Calculated properties

intragranular diffusion of Sn in bulk Ru / RPBE (remark: the same calculation in r2SCAN missed its lab check) / energy of the substitutional Sn above the most stable state of Sn there: 0.00 eV / energy of the pair of substitutional Sn and a vacancy on Ru sites above the most stable state of Sn there: 2.10 eV
tin diffusion along the CSL heterointerface of Cu(111) and O-terminated low-quartz SiO2(0001), 4:1 lattice match, 0° rotation, strains of 2.8% and 2.8% in SiO2 / r2SCAN (remark: this method missed its lab check; an idealized interface) / energy of the substitutional Sn above the most stable state of Sn there: 0.17 eV / energy of the pair of substitutional Sn and a vacancy on Cu sites above the most stable state of Sn there: 0.00 eV / energy of the Sn interstitial or interstitialcy above the most stable state of Sn there: 0.19 eV